Computed values

* hexagonal intermetallic Cu3Sn (P63/mmc): isotropic Eliashberg theory in r2SCAN isotropic Eliashberg Tc (r2SCAN) 0.0 K [lab value: Cu3Sn (phase not stated): superconducting temperature = 1.31 K]